We ran r2SCAN+rVV10 on C₁₂H₁₆CuN₂O₈ (P1̄, triclinic) and found that its m_h* at 17° from [110] is 9.6 m_e and its hole effective mass at 16° from the a axis is 32 m_e.
When CsSbSe₂ (P2₁/c, monoclinic) is calculated with r2SCAN+rVV10, the VB1–VB2 splitting is 0.00 eV.
We ran DFT (r2SCAN) on SrAu₂Si₂ (P4/nmm, tetragonal) and found that its formation enthalpy is -0.49 eV/atom.
We ran DFT (r2SCAN) on Rh (P6₃/mmc, hexagonal) and found that its intensity reflection coefficient at 450 nm is 78 %, its intensity reflection coefficient at 550 nm is 81 %, its intensity reflection coefficient at 633 nm is 80 % and its intensity reflection coefficient at 650 nm is 80 %.